Calculations on fluorine substituting for silicon (F_Si) in cobalt monosilicide [No. 198] with PBEsol (remark: it's magnetic in only some functionals) yield a local magnetic moment of the F defect atom along the cell's of 0.00 μB.